Relaxed structures from a DFT study of H on P's site in GaAl3P4 (P-43m)

They can include metastable forms and reference structures, such as a clean host or a free molecule. Learned potentials proposed many of the starting structures, and made any amorphous part.

A periodic cell (Al18Ga6HP23, charge +2), relaxed in r2SCAN with forces of up to 0.11 eV/Å left:
48
Lattice="-5.4726 -5.4726 5.4726 -5.4726 5.4726 5.4726 -5.4726 0 -10.9453" pbc="T T T"
P -6.854 1.339 -6.823
Al -7.902 -2.454 -5.778
Ga -10.96 -0.005 -5.451
Ga -5.488 0.005 -5.428
Al -8.203 2.737 -5.45
P -12.211 -1.493 -4.095
P -9.566 1.35 -4.122
P -6.85 -1.383 -4.035
H -9.597 -4.109 -3.277
Al -2.8 0.001 -2.763
Al -10.907 2.716 -2.766
Al -8.24 0.012 -2.71
Al -5.546 2.789 -2.725
Al -10.857 -2.837 -2.641
P -4.115 -1.377 -1.369
P -12.283 1.314 -1.413
P -6.862 1.372 -1.37
P -9.629 4.114 -1.353
P -6.86 -4.08 -1.342
P -9.564 -1.382 -1.336
Al -8.204 -2.727 0.048
Ga -10.948 -0.016 0.035
Ga -5.5 -0.017 -0.017
Al -8.218 2.737 -0.003
P -4.133 1.363 1.338
P -9.633 -4.059 1.385
P -6.827 -1.374 1.394
P -1.403 -1.395 1.403
P -12.431 -1.264 1.396
P -9.57 1.353 1.363
P -6.875 4.109 1.374
Al -5.443 -2.784 2.684
Al -8.209 -0.01 2.746
Al -2.773 0.038 2.716
Al -5.508 2.707 2.706
Al -13.784 0.095 2.836
Al -10.923 2.692 2.751
P -6.874 -4.078 4.063
P -9.587 -1.375 4.099
P -4.146 -1.368 4.079
P -6.841 1.354 4.115
P -4.066 4.065 4.061
Ga -5.775 5.167 5.157
Al -8.231 -2.738 5.48
Ga -10.97 -0.036 5.462
Al -8.238 2.705 5.456
P -9.562 1.306 6.82
Al -8.167 -0.057 8.145

A periodic cell (Al18Ga6HP23), relaxed in r2SCAN:
48
Lattice="-5.4726 -5.4726 5.4726 -5.4726 5.4726 5.4726 -5.4726 0 -10.9453" pbc="T T T"
Al -8.317 -0.08 -8.094
P -6.935 1.357 -6.833
P -9.607 -1.518 -6.662
Ga -5.452 0.053 -5.529
Al -8.272 2.786 -5.487
Al -8.019 -2.831 -5.388
Ga -10.997 -0.025 -5.411
Ga -11.079 -5.084 -5.051
H -8.311 -4.077 -4.118
P -6.763 -1.337 -4.113
P -9.586 1.372 -4.104
Al -11.097 -3.024 -3.009
Al -8.22 -0.031 -2.768
Al -10.935 2.787 -2.768
Al -13.748 0 -2.661
Al -2.753 0.013 -2.711
Al -5.48 2.723 -2.747
P -9.604 -1.556 -1.575
P -9.525 4.247 -1.513
P -6.789 -4.06 -1.37
P -12.247 1.351 -1.41
P -6.869 1.363 -1.384
P -4.111 -1.352 -1.341
P -15.164 -1.17 -1.156
Ga -10.883 -0.095 -0.129
Al -8.21 2.804 -0.063
Al -8.216 -2.727 -0.041
Ga -5.502 0.026 0.042
P -12.264 -1.39 1.3
P -9.565 1.362 1.281
P -9.563 -4.088 1.353
P -6.865 -1.374 1.383
P -1.457 -1.353 1.44
P -6.865 4.12 1.387
P -4.163 1.391 1.476
Al -13.493 0.11 2.606
Al -8.222 0.024 2.728
Al -10.887 2.746 2.716
Al -5.527 -2.759 2.796
Al -5.5 2.836 2.863
P -9.628 -1.344 4.093
P -6.867 1.371 4.143
P -6.931 -4.072 4.152
Al -8.309 -2.715 5.49
Ga -10.958 0.009 5.499
Al -8.234 2.745 5.512
P -6.946 -1.369 6.869
P -9.608 1.379 6.883

A periodic cell (Al18Ga6HP23, charge -2), relaxed in r2SCAN with forces of up to 0.14 eV/Å left:
48
Lattice="-5.4726 -5.4726 5.4726 -5.4726 5.4726 5.4726 -5.4726 0 -10.9453" pbc="T T T"
Al -8.264 -0.104 -8.122
P -6.926 1.357 -6.84
P -9.541 -1.554 -6.701
Ga -5.454 -0.013 -5.574
Ga -10.93 -0.073 -5.458
Al -8.235 2.805 -5.496
Al -8.15 -3.108 -5.209
Ga -10.963 -5.008 -5.107
P -6.794 -1.384 -4.162
P -12.292 -1.45 -4.082
P -9.57 1.375 -4.137
Al -10.898 -3.111 -2.917
Al -8.184 -0.021 -2.804
Al -2.734 0.031 -2.789
Al -10.931 2.769 -2.767
Al -13.656 -0.035 -2.716
H -9.614 -4.088 -2.492
P -9.498 4.215 -1.552
P -9.578 -1.447 -1.526
P -4.062 -1.349 -1.39
P -12.257 1.36 -1.415
P -6.823 1.379 -1.431
P -15.115 -1.208 -1.254
Al -8.187 -2.717 -0.089
Ga -10.903 -0.062 -0.113
Al -8.208 2.798 -0.119
Ga -5.455 0.036 -0.017
P -9.573 -4.077 1.295
P -6.82 -1.362 1.338
P -12.339 -1.284 1.333
P -9.543 1.381 1.274
P -6.835 4.108 1.331
P -1.394 -1.345 1.382
P -4.106 1.376 1.421
Al -13.742 0.459 2.423
Al -5.469 -2.751 2.749
Al -10.965 -2.692 2.651
Al -8.187 0.03 2.689
Al -10.894 2.761 2.695
Al -5.453 2.818 2.798
P -6.895 -4.079 4.066
P -9.578 -1.353 4.056
P -12.252 1.404 4.059
P -6.812 1.355 4.104
Ga -10.935 0.022 5.435
Al -8.228 -2.725 5.451
Al -8.176 2.746 5.478
P -9.547 1.361 6.83

A periodic cell (Al18Ga6HP23, charge -4), relaxed in r2SCAN with forces of up to 0.13 eV/Å left:
48
Lattice="-5.4726 -5.4726 5.4726 -5.4726 5.4726 5.4726 -5.4726 0 -10.9453" pbc="T T T"
Al -8.21 -0.067 -8.181
P -6.82 1.407 -6.975
P -9.557 -1.449 -6.796
Ga -5.483 -0.005 -5.611
Al -8.193 2.721 -5.566
Ga -10.625 -5.18 -4.963
Al -8.474 -2.972 -5.026
P -6.825 -1.344 -4.17
P -12.309 -1.37 -4.104
P -9.591 1.373 -4.142
Al -10.608 -2.964 -3.164
Al -5.485 -2.713 -2.794
Al -8.203 -0.01 -2.791
Al -2.681 0.05 -2.763
Al -13.676 -0.022 -2.722
Al -11.013 2.692 -2.71
H -9.627 -4.164 -2.472
P -9.598 -1.376 -1.468
P -9.543 4.112 -1.502
P -4.075 -1.362 -1.42
P -6.821 1.376 -1.418
P -12.413 1.393 -1.296
Al -8.204 -2.729 -0.12
Ga -10.985 -0.047 -0.079
Al -8.239 2.759 -0.088
Ga -5.447 0.014 -0.036
P -9.545 -4.108 1.291
P -12.345 -1.379 1.334
P -6.836 -1.368 1.315
P -9.582 1.372 1.306
P -6.844 4.094 1.316
P -4.085 1.365 1.353
Al -13.928 0.304 2.302
Al -10.945 -2.73 2.639
Al -5.481 -2.739 2.743
Al -8.213 0.013 2.678
Al -5.437 2.776 2.726
P -12.339 1.346 3.978
P -6.789 -4.125 4.129
P -9.575 -1.374 4.053
P -6.841 1.373 4.054
Al -8.167 -2.726 5.44
Ga -10.975 0.038 5.398
Ga -5.479 -0.044 5.442
Al -8.194 2.742 5.469
P -9.585 1.364 6.81
P -6.854 4.073 6.838
P -9.613 -1.329 9.596

A periodic cell (Al18Ga6HP23, charge -3, atomic moments summing to 0.4 μB), relaxed in r2SCAN with forces of up to 0.13 eV/Å left:
48
Lattice="-5.4726 -5.4726 5.4726 -5.4726 5.4726 5.4726 -5.4726 0 -10.9453" pbc="T T T"
Al -8.226 -0.084 -8.138
P -6.856 1.394 -6.908
P -9.543 -1.499 -6.73
Ga -5.463 0.001 -5.58
Ga -10.938 -0.057 -5.467
Al -8.204 2.767 -5.522
Al -8.303 -3.033 -5.092
Ga -10.794 -5.103 -5.043
P -6.802 -1.351 -4.152
P -12.295 -1.407 -4.078
P -9.575 1.378 -4.131
Al -10.732 -3.027 -3.019
Al -5.455 -2.707 -2.77
Al -8.189 -0.008 -2.785
Al -2.706 0.044 -2.757
Al -13.662 -0.024 -2.705
Al -10.969 2.731 -2.724
H -9.615 -4.129 -2.428
P -9.58 -1.401 -1.479
P -9.522 4.165 -1.513
P -4.07 -1.351 -1.388
P -6.821 1.385 -1.409
P -15.097 -1.274 -1.295
P -12.337 1.385 -1.335
Al -8.191 -2.718 -0.088
Ga -10.941 -0.048 -0.081
Al -8.227 2.782 -0.089
Ga -5.451 0.031 -0.011
P -9.556 -4.085 1.311
P -6.822 -1.364 1.345
P -12.345 -1.319 1.348
P -9.562 1.381 1.309
P -6.842 4.105 1.338
P -1.387 -1.377 1.384
P -4.092 1.371 1.404
Al -13.85 0.403 2.369
Al -10.956 -2.701 2.662
Al -8.197 0.024 2.699
Al -5.469 -2.744 2.763
Al -5.446 2.797 2.772
P -12.301 1.377 4.028
P -6.833 -4.105 4.12
P -9.572 -1.36 4.072
P -6.825 1.366 4.095
Ga -10.96 0.033 5.427
Al -8.193 -2.725 5.463
Al -8.188 2.745 5.487
P -9.567 1.362 6.831

A periodic cell (Al18Ga6HP23, charge -1, atomic moments summing to 0.4 μB), relaxed in r2SCAN with forces of up to 0.13 eV/Å left:
48
Lattice="-5.4726 -5.4726 5.4726 -5.4726 5.4726 5.4726 -5.4726 0 -10.9453" pbc="T T T"
P -6.694 -1.21 -9.649
Al -8.183 -0.057 -8.211
P -9.529 -1.474 -6.822
P -6.924 1.343 -6.773
Ga -10.6 -5.077 -5.507
Ga -10.894 -0.054 -5.497
Ga -5.555 -0.077 -5.464
Al -8.246 2.781 -5.456
Al -8.404 -3.16 -5.408
P -12.208 -1.487 -4.111
P -6.968 -1.518 -4.14
P -9.592 1.372 -4.105
P -4.159 1.355 -4.128
H -9.71 -3.987 -2.847
Al -13.6 -0.057 -2.795
Al -8.214 -0.027 -2.774
Al -2.735 0.014 -2.776
Al -10.955 2.795 -2.771
Al -5.483 -2.719 -2.741
Al -10.926 -2.835 -2.575
P -4.08 -1.359 -1.39
P -12.29 1.355 -1.426
P -6.85 1.371 -1.409
P -9.569 4.192 -1.443
P -6.823 -4.074 -1.349
P -9.567 -1.349 -1.34
Al -8.212 2.784 -0.066
Al -8.214 -2.738 0.013
Ga -10.954 0.023 -0.005
Ga -5.458 0.021 -0.031
P -6.831 -1.346 1.346
P -9.565 1.411 1.346
P -6.825 4.111 1.336
P -12.378 -1.28 1.384
P -4.08 1.357 1.365
Al -13.769 0.279 2.643
Al -10.98 -2.698 2.702
Al -5.456 -2.727 2.693
Al -8.193 0.031 2.719
Al -5.449 2.751 2.723
P -6.84 -4.086 4.018
P -9.558 -1.367 4.077
P -6.801 1.366 4.104
Al -8.175 -2.763 5.432
Ga -10.903 0.021 5.457
Al -8.106 2.818 5.472
P -9.492 1.391 6.811
P -9.548 -1.342 9.531

A periodic cell (Al18Ga6HP23, charge +1, atomic moments summing to 0.3 μB), relaxed in r2SCAN:
48
Lattice="-5.4726 -5.4726 5.4726 -5.4726 5.4726 5.4726 -5.4726 0 -10.9453" pbc="T T T"
Al -8.289 -0.052 -8.122
P -6.917 1.346 -6.799
P -9.585 -1.489 -6.692
Ga -5.445 0.023 -5.499
Al -8.064 -2.819 -5.373
Ga -10.963 -0.006 -5.441
Al -8.254 2.76 -5.445
H -8.501 -4.077 -4.112
P -6.783 -1.349 -4.092
P -9.591 1.369 -4.087
Al -8.193 0.006 -2.756
Al -11.146 -2.693 -2.674
Al -2.765 0.007 -2.739
Al -10.929 2.766 -2.735
P -9.539 4.231 -1.491
P -6.804 -4.06 -1.369
P -9.552 -1.434 -1.445
P -12.271 1.357 -1.375
P -6.852 1.381 -1.374
P -15.093 -1.298 -1.294
P -4.099 -1.345 -1.341
Al -8.206 2.804 -0.054
Al -8.197 -2.738 0.004
Ga -10.893 -0.027 -0.046
Ga -5.497 0.016 0.023
Ga -0.218 -0.029 0.002
P -12.284 -1.362 1.324
P -9.558 1.395 1.319
P -9.583 -4.084 1.36
P -6.851 -1.364 1.39
P -1.45 -1.393 1.439
P -4.138 1.362 1.436
P -6.857 4.126 1.375
Al -13.544 0.116 2.629
Al -10.952 -2.729 2.738
Al -8.215 0.024 2.732
Al -10.891 2.756 2.74
Al -5.494 -2.736 2.772
Al -5.509 2.769 2.776
P -6.916 -4.065 4.111
P -9.597 -1.352 4.099
P -6.852 1.369 4.131
Al -8.283 -2.731 5.502
Ga -10.953 -0.001 5.479
Al -8.241 2.723 5.488
P -6.919 -1.343 6.846
P -9.615 1.378 6.865
Al -8.251 0.036 8.243

A periodic cell (Al18Ga6HP23, charge +2), relaxed in r2SCAN with forces of up to 0.14 eV/Å left:
48
Lattice="-5.4726 -5.4726 5.4726 -5.4726 5.4726 5.4726 -5.4726 0 -10.9453" pbc="T T T"
P -6.855 -1.37 -9.561
P -9.556 -1.402 -6.812
P -6.849 1.363 -6.847
Ga -5.456 0.017 -5.476
Al -8.231 2.738 -5.464
Al -8.2 -2.772 -5.415
H -9.05 -3.765 -4.364
P -6.822 -1.357 -4.124
P -9.576 1.375 -4.112
Al -8.164 0.037 -2.777
Al -2.744 0.015 -2.783
Al -10.931 2.737 -2.751
Al -11.172 -2.456 -2.51
P -6.801 -4.043 -1.379
P -9.513 -1.331 -1.384
P -4.083 -1.341 -1.395
P -12.313 1.391 -1.374
P -6.822 1.397 -1.397
P -9.579 4.15 -1.418
Al -8.193 -2.725 0.007
Ga -5.468 0.01 -0.034
Ga -10.909 0.06 -0.024
Al -8.18 2.763 -0.031
P -9.574 -4.082 1.337
P -12.28 -1.354 1.302
P -6.825 -1.35 1.347
P -9.544 1.402 1.341
P -6.827 4.138 1.337
P -4.103 1.361 1.355
Al -10.918 -2.721 2.721
Al -5.446 -2.702 2.705
Al -8.184 0.022 2.708
Al -2.766 0.002 2.737
Al -5.483 2.734 2.683
Al -10.902 2.774 2.698
Al -13.453 -0.125 2.869
P -6.852 -4.052 4.063
P -9.552 -1.349 4.073
P -6.822 1.386 4.084
Ga -5.739 5.223 5.179
Ga -5.442 0.026 5.433
Al -8.214 2.738 5.43
Al -8.239 -2.735 5.468
Ga -10.906 0.007 5.453
P -6.848 -1.334 6.789
P -9.572 1.398 6.817
Al -8.203 0.06 8.176
P -9.539 -1.365 9.528

A periodic cell (Al18Ga6HP23, charge +2), relaxed in r2SCAN with forces of up to 0.10 eV/Å left:
48
Lattice="-5.4726 -5.4726 5.4726 -5.4726 5.4726 5.4726 -5.4726 0 -10.9453" pbc="T T T"
P -6.879 -1.348 -9.53
P -6.874 1.363 -6.847
Al -7.908 -2.434 -5.779
Ga -5.45 0.063 -5.473
Al -8.233 2.755 -5.483
H -10.418 -4.06 -4.067
P -6.803 -1.344 -4.089
P -9.568 1.37 -4.125
Al -11.044 -2.823 -2.846
Al -8.223 0.007 -2.75
Al -10.914 2.742 -2.786
Al -2.745 0 -2.73
Al -5.454 2.721 -2.735
P -9.585 -1.464 -1.492
P -6.808 -4.058 -1.362
P -4.111 -1.353 -1.367
P -12.269 1.347 -1.403
P -6.852 1.371 -1.387
P -9.596 4.107 -1.365
P -15.073 -1.266 -1.283
Ga -10.876 -0.029 -0.056
Al -8.221 -2.717 -0.015
Ga -5.489 0.019 0.005
Ga -0.152 0.052 0.03
Al -8.18 2.734 0.011
P -12.271 -1.382 1.31
P -9.554 1.35 1.335
P -9.554 -4.085 1.363
P -6.851 -1.362 1.357
P -4.139 1.409 1.388
P -6.842 4.129 1.378
Al -5.497 -2.747 2.708
Al -8.197 0.005 2.735
Al -2.799 0.028 2.741
Al -10.891 2.725 2.708
Al -5.491 2.788 2.779
Al -13.364 -0.278 3.007
P -6.883 -4.051 4.108
P -4.172 -1.363 4.11
P -9.596 -1.344 4.087
P -6.851 1.388 4.113
Al -8.27 -2.704 5.47
Ga -10.921 0.002 5.496
Ga -5.513 0.029 5.498
Al -8.22 2.754 5.464
P -6.886 -1.359 6.829
P -9.573 1.386 6.844
Al -8.237 0.015 8.21

A periodic cell (Al18Ga6HP23, charge +1, atomic moments summing to 0.4 μB), relaxed in r2SCAN with forces of up to 0.14 eV/Å left:
48
Lattice="-5.4726 -5.4726 5.4726 -5.4726 5.4726 5.4726 -5.4726 0 -10.9453" pbc="T T T"
Al -8.155 -0.041 -8.239
P -6.695 1.343 -6.97
P -9.522 4.005 -6.892
Al -8.151 2.643 -5.552
Ga -5.422 -0.011 -5.501
Ga -10.9 5.303 -5.476
Al -8.266 -2.638 -5.402
H -9.503 -3.072 -4.08
P -6.801 -1.361 -4.103
P -9.549 1.335 -4.123
P -4.042 1.312 -4.115
Al -10.817 -2.641 -2.847
Al -2.675 -0.05 -2.724
Al -8.166 0.003 -2.739
Al -10.974 2.648 -2.726
Al -5.41 2.667 -2.744
P -9.523 -1.367 -1.373
P -4.082 -1.414 -1.395
P -6.795 1.339 -1.37
P -9.586 4.009 -1.364
P -12.403 1.344 -1.284
Al -8.187 -2.78 -0.015
Ga -5.436 -0.054 -0.014
Ga -10.934 -0.016 -0.015
Al -8.165 2.673 0.01
P -12.255 -1.472 1.305
P -6.809 -1.429 1.345
P -4.066 1.316 1.348
P -6.812 4.07 1.345
P -9.553 1.315 1.357
Al -5.447 -2.792 2.721
Al -8.174 -0.059 2.709
Al -10.909 2.702 2.698
Al -5.454 2.678 2.692
Al -13.499 -0.301 2.862
P -12.315 1.328 4.043
P -6.768 -4.157 4.131
P -9.534 -1.421 4.079
P -4.1 -1.379 4.079
P -6.831 1.336 4.06
Ga -10.908 -0.06 5.445
Ga -5.46 0.002 5.432
Al -8.202 2.679 5.433
Al -8.173 -2.788 5.459
P -6.813 -1.371 6.798
P -9.561 1.32 6.816
P -6.846 4 6.847
Al -8.203 -0.042 8.201

A periodic cell (Al18Ga6HP23, charge -1, atomic moments summing to 0.5 μB), relaxed in r2SCAN with forces of up to 0.11 eV/Å left:
48
Lattice="-5.4726 -5.4726 5.4726 -5.4726 5.4726 5.4726 -5.4726 0 -10.9453" pbc="T T T"
Al -8.234 -0.135 -8.094
P -6.893 1.323 -6.796
P -9.601 4.107 -6.809
P -9.53 -1.586 -6.647
Ga -5.432 -0.047 -5.531
Al -8.224 2.73 -5.461
Ga -10.923 -0.077 -5.445
Ga -10.893 -5.359 -5.329
Al -8.154 -3.131 -5.135
P -6.781 -1.415 -4.132
P -9.575 1.344 -4.087
P -4.08 1.34 -4.13
P -12.32 4.086 -4.074
H -10.712 -4.008 -3.946
Al -11.056 -2.837 -2.787
Al -8.172 -0.057 -2.782
Al -13.691 -0.002 -2.697
Al -2.712 -0.014 -2.74
Al -10.925 2.749 -2.725
P -9.486 4.256 -1.576
P -9.549 -1.491 -1.47
P -4.058 -1.388 -1.364
P -12.262 1.338 -1.359
P -6.83 1.344 -1.4
Ga -10.874 -0.084 -0.081
Al -8.202 2.804 -0.114
Al -8.166 -2.785 -0.037
Ga -5.459 -0.019 -0.002
P -12.268 -1.382 1.328
P -9.532 1.37 1.29
P -6.818 -1.404 1.365
P -4.091 1.296 1.426
P -6.829 4.077 1.354
Al -13.615 0.324 2.349
Al -10.927 -2.754 2.71
Al -8.188 -0.005 2.704
Al -10.882 2.73 2.723
Al -5.465 -2.765 2.789
Al -5.462 2.715 2.753
P -6.854 -4.126 4.123
P -9.563 -1.385 4.092
P -6.818 1.323 4.118
P -12.261 1.354 4.059
Al -8.225 -2.775 5.49
Ga -10.937 -0.013 5.461
Al -8.179 2.711 5.494
P -6.899 -1.372 6.859
P -9.577 1.361 6.857

A periodic cell (Al18Ga6HP23, charge -2), relaxed in r2SCAN with forces of up to 0.14 eV/Å left:
48
Lattice="-5.4726 -5.4726 5.4726 -5.4726 5.4726 5.4726 -5.4726 0 -10.9453" pbc="T T T"
Al -8.256 -0.101 -8.148
P -6.832 1.377 -6.948
P -9.56 -1.508 -6.714
Ga -5.45 0.007 -5.574
Al -8.209 2.732 -5.548
Al -8.254 -3.003 -5.081
Ga -10.833 -5.218 -4.985
P -6.797 -1.335 -4.151
P -9.584 1.37 -4.133
H -9.666 -2.684 -4.023
Al -10.966 -2.751 -2.977
Al -5.477 -2.702 -2.76
Al -8.208 -0.018 -2.783
Al -5.492 2.73 -2.785
Al -2.718 0.031 -2.711
Al -10.98 2.731 -2.735
P -9.532 4.227 -1.573
P -9.598 -1.412 -1.446
P -4.106 -1.356 -1.364
P -6.86 1.374 -1.391
P -15.113 -1.29 -1.278
P -12.341 1.394 -1.328
Al -8.21 -2.742 -0.06
Ga -10.944 -0.033 -0.075
Al -8.246 2.82 -0.105
Ga -5.492 0.018 0.015
P -9.56 -4.107 1.341
P -12.3 -1.398 1.298
P -9.591 1.408 1.296
P -6.864 -1.376 1.362
P -1.439 -1.421 1.392
P -4.127 1.364 1.421
P -6.874 4.11 1.352
Al -13.742 0.278 2.22
Al -8.241 0.027 2.688
Al -5.511 -2.74 2.789
Al -5.484 2.795 2.779
P -12.367 1.367 3.993
P -9.618 -1.358 4.066
P -6.865 1.362 4.086
P -6.844 -4.107 4.176
Ga -11.017 0.023 5.424
Al -8.259 -2.73 5.462
Ga -5.486 -0.036 5.462
Al -8.237 2.717 5.485
P -6.957 -1.304 6.828
P -9.648 1.373 6.833
Al -8.272 0.036 8.264

A periodic cell (Al18Ga6HP23, charge -2), relaxed in r2SCAN with forces of up to 0.14 eV/Å left:
48
Lattice="-5.4726 -5.4726 5.4726 -5.4726 5.4726 5.4726 -5.4726 0 -10.9453" pbc="T T T"
P -6.784 -1.279 -9.614
Al -8.228 -0.107 -8.16
P -6.949 1.344 -6.789
P -9.523 -1.55 -6.729
Ga -10.896 -0.071 -5.482
Ga -5.5 -0.044 -5.526
Al -8.253 2.791 -5.467
Ga -10.72 -5.033 -5.332
Al -8.27 -3.254 -5.202
P -6.871 -1.446 -4.158
P -4.13 1.367 -4.151
P -12.258 -1.462 -4.101
P -9.586 1.371 -4.106
H -9.74 -3.963 -2.815
Al -5.46 -2.707 -2.75
Al -13.63 -0.044 -2.75
Al -8.187 -0.027 -2.793
Al -2.737 0.017 -2.791
Al -10.95 2.794 -2.764
Al -10.961 -2.876 -2.649
P -9.52 4.25 -1.54
P -9.558 -1.38 -1.396
P -4.067 -1.357 -1.388
P -12.27 1.355 -1.412
P -6.839 1.376 -1.416
Al -8.221 2.816 -0.114
Al -8.188 -2.74 -0.025
Ga -10.922 -0.008 -0.04
Ga -5.457 0.022 -0.028
P -6.822 -1.352 1.347
P -9.551 1.414 1.316
P -6.831 4.098 1.332
P -12.337 -1.305 1.359
P -4.093 1.348 1.39
Al -13.718 0.439 2.422
Al -10.964 -2.705 2.68
Al -5.465 -2.74 2.735
Al -8.192 0.03 2.707
Al -5.448 2.762 2.75
P -6.88 -4.094 4.021
P -9.569 -1.363 4.077
P -12.277 1.393 4.09
P -6.809 1.353 4.109
Al -8.196 -2.766 5.437
Ga -10.928 0.025 5.452
Al -8.142 2.778 5.489
P -9.524 1.375 6.828
P -9.598 -1.303 9.583

A periodic cell (Al36Ga12HP47, charge +2), relaxed in r2SCAN:
96
Lattice="5.4726 10.9453 5.4726 5.4726 5.4726 -10.9453 -5.4726 10.9453 -5.4726" pbc="T T T"
H 1.376 17.789 -14.198
Al 2.662 16.507 -13.586
P 1.344 15.056 -12.308
P 4.106 17.822 -12.306
Ga 0.018 10.943 -10.953
Al -2.72 13.691 -10.968
Al 2.753 13.683 -10.955
Al 2.738 8.204 -10.917
Ga 5.474 10.959 -10.925
Ga -0.005 16.404 -10.907
Al 2.766 19.167 -10.901
P 4.216 9.472 -9.559
P 1.42 12.277 -9.587
P -1.372 15.036 -9.56
P 4.104 15.053 -9.586
P 1.378 17.786 -9.576
P 4.131 20.532 -9.554
Al -0.005 8.213 -8.209
Al 2.791 10.89 -8.21
Al 8.201 10.963 -8.211
Al 0.056 13.669 -8.244
Al 5.475 13.688 -8.22
Al 2.745 16.416 -8.213
Al 0.012 19.151 -8.214
Al 5.492 19.151 -8.197
Al 2.747 21.887 -8.205
Al 5.5 24.599 -8.214
Al 5.574 8.128 -8.107
P -1.338 12.275 -6.877
P 4.12 12.306 -6.862
P 4.11 17.786 -6.852
P 4.117 6.811 -6.836
P 1.371 9.571 -6.846
P 6.889 9.572 -6.824
P 1.382 15.04 -6.847
P 6.84 15.053 -6.846
P 1.376 20.519 -6.849
P 6.868 20.516 -6.834
P 4.117 23.262 -6.849
Al -2.419 13.987 -5.791
Al 2.746 8.217 -5.479
Ga 5.47 10.941 -5.477
Al 2.756 13.672 -5.484
Al 8.181 13.65 -5.495
Ga 0.033 16.444 -5.504
Ga 5.467 16.419 -5.477
Al 2.749 19.155 -5.49
Al -2.732 8.199 -5.449
Ga 0.027 10.94 -5.449
P 1.337 6.881 -4.122
P 4.117 9.568 -4.111
P -1.465 9.68 -4.097
P 1.389 12.314 -4.109
P 6.847 12.3 -4.105
P 4.11 15.045 -4.112
P 9.56 15.027 -4.083
P -1.338 15.067 -4.079
P 1.392 17.785 -4.115
P 6.835 17.79 -4.104
P 4.113 20.522 -4.119
Al 2.731 5.516 -2.777
Al -0.017 19.121 -2.784
Al 2.732 21.897 -2.795
Al -0.049 8.256 -2.745
Al 2.75 10.936 -2.746
Al 0.036 13.665 -2.734
Al 5.475 13.676 -2.748
Al 2.75 16.412 -2.74
Al 8.186 16.433 -2.738
P 1.339 4.123 -1.405
P -1.365 6.837 -1.376
P 4.098 6.845 -1.382
P 1.36 9.583 -1.391
P 4.106 12.313 -1.384
P 6.842 15.049 -1.379
P 1.379 15.051 -1.377
P -1.361 17.782 -1.374
P 4.099 17.8 -1.369
P 1.4 20.494 -1.41
Al 2.726 8.212 -0.022
Ga 0.001 10.935 -0.008
Ga 5.468 10.935 -0.026
Al 2.743 13.674 -0.015
Ga 0.009 16.407 -0.004
Ga 5.472 16.421 -0.011
P 4.099 9.573 1.348
P 1.36 12.323 1.348
P 6.852 12.311 1.325
P 1.376 6.848 1.364
P 4.112 15.041 1.355
P 1.382 17.771 1.367
Al 2.699 10.927 2.687
Al 5.493 13.661 2.678
Al 2.753 16.401 2.734
P 4.077 12.338 4.06
Ga 5.17 10.636 5.152

A periodic cell (Al36Ga12HP47), relaxed in r2SCAN:
96
Lattice="5.4726 10.9453 5.4726 5.4726 5.4726 -10.9453 -5.4726 10.9453 -5.4726" pbc="T T T"
Al -0.012 13.724 -13.706
Al 2.728 21.848 -13.678
P 1.414 15.167 -12.448
P 4.083 23.252 -12.311
Al 2.74 13.726 -11.023
Ga 0.012 16.42 -10.98
Al 2.715 19.146 -10.993
Ga 5.468 21.894 -10.944
Ga 5.393 5.859 -10.559
P 4.056 9.56 -9.619
P 1.373 12.347 -9.621
P -1.357 15.034 -9.598
P 4.098 15.039 -9.594
P 1.373 17.781 -9.594
P 6.848 17.786 -9.561
P 4.071 20.52 -9.608
P 6.83 23.274 -9.575
Al 5.362 7.931 -8.502
Al 2.726 10.945 -8.243
Al 0.026 13.697 -8.218
Al 5.468 13.665 -8.224
Al 2.74 16.414 -8.219
Al 8.207 16.408 -8.193
Al 0.005 19.132 -8.212
Al 5.436 19.152 -8.231
Al 2.722 21.888 -8.223
Al 8.184 21.889 -8.208
P 6.791 9.386 -7.036
P 4.067 6.793 -6.871
P 1.406 9.543 -6.862
P -1.315 12.277 -6.859
P 4.105 12.283 -6.87
P 6.825 15.036 -6.851
P 6.774 20.544 -6.861
P 4.09 23.285 -6.866
P 1.387 15.054 -6.829
P 4.083 17.792 -6.84
P 9.522 17.799 -6.822
P 1.365 20.514 -6.843
Ga 5.483 10.832 -5.582
Al 2.744 8.161 -5.472
Ga 0.064 10.912 -5.498
Al 2.761 13.666 -5.48
Al 8.191 13.674 -5.473
Ga 5.457 16.408 -5.481
Al 2.73 19.162 -5.452
Al 8.134 19.171 -5.513
Ga 5.429 21.913 -5.469
Al -2.549 13.571 -5.357
Ga 0.042 16.454 -5.448
P 6.815 12.252 -4.164
P 1.4 6.773 -4.068
P -1.293 9.532 -4.137
P 4.117 9.54 -4.131
H -2.811 12.313 -4.05
P 1.403 12.295 -4.108
P 4.097 15.044 -4.096
P -1.296 15.062 -4.064
P 9.52 15.06 -4.093
P 6.821 17.772 -4.105
P 4.08 20.537 -4.075
P 1.368 17.84 -4.033
Al -2.523 11.026 -2.832
Al 5.456 13.628 -2.763
Al -0.002 2.708 -2.678
Al 2.755 5.384 -2.678
Al 0.038 8.167 -2.723
Al 2.763 10.914 -2.744
Al 0.074 13.683 -2.713
Al 2.752 16.432 -2.717
Al 8.135 16.358 -2.71
Al 5.465 19.148 -2.74
Al 2.69 21.867 -2.673
Al 0.01 19.238 -2.621
P -1.358 6.815 -1.374
P 4.108 6.822 -1.36
P 1.395 9.555 -1.364
P 4.098 12.293 -1.361
P 6.774 15.004 -1.351
P -1.296 12.333 -1.342
P 1.407 15.057 -1.341
P 4.098 17.812 -1.346
P 1.423 3.966 -1.236
P 1.282 20.696 -1.17
Ga 0.013 5.434 0.011
Al 2.758 8.193 0.023
Ga 0.037 10.923 0.02
Ga 5.48 10.938 0.016
Al 2.757 13.672 0.027
Al 8.188 13.665 0.004
Ga 5.446 16.407 0.027
Al 2.697 19.195 -0.005
P 1.378 6.819 1.373
P 4.115 9.573 1.393
P 6.838 12.309 1.401
P 4.111 15.036 1.416
